{"compound": "Sn4S7Se", "space_group": "P3m1, no. 156", "system": "neutral vacancy on the S sublattice (VS) (site 7 of 7), 36-atom cell", "method": "PBEsol+D3", "calculated largest energy gap near the Fermi level [eV]": 0.633, "calculated energy of the lowest unoccupied state relative to the highest occupied state [eV]": 0.633}
{"compound": "W2Mo", "space_group": "Fmmm", "system": "(010) surface, 8.9 Å film", "method": "PET-OMat-S (machine-learned potential)", "surface energy [J/m2]": 3.06}